Calculated properties

- Ru(0001), with a quarter layer of O in hcp hollows (2×2), surface Ru atom (bonded to 2 H and 9 Ru; 1.2 Å below the adsorbate-free surface's top heavy atom) beside the adsorbed product of the step H2 → H* + H* (H2 dissociates at a bond to H), coverage 0.99 per nm²: PBEsol ΔSCF on r2SCAN+rVV10 geometries (remark: the product may have lower forms) Ru 3d5/2 binding energy (referenced to the Fermi level, calibrated to one measured line) 279.56 eV, Ru 3d5/2 BE shift from the substrate signal -0.43 eV
- bare RuAl(110), surface Ru atom (bonded to 6 Al and 4 Ru, and to Cl and Nb of the adsorbate; 0.2 Å above the adsorbate-free surface's top heavy atom) beside reacted NbCl5 (split into Cl3Nb (on Al and Ru) and 2 × Cl (on Al and Ru)), coverage 1.00 per nm²: RPBE ΔSCF on r2SCAN+rVV10 geometries (remark: its lab check passed, but had no case like this; its calibration, in a metal, may not carry over; other products may be lower) Ru 3d5/2 binding energy (referenced to the Fermi level, calibrated to one measured line) 279.04 eV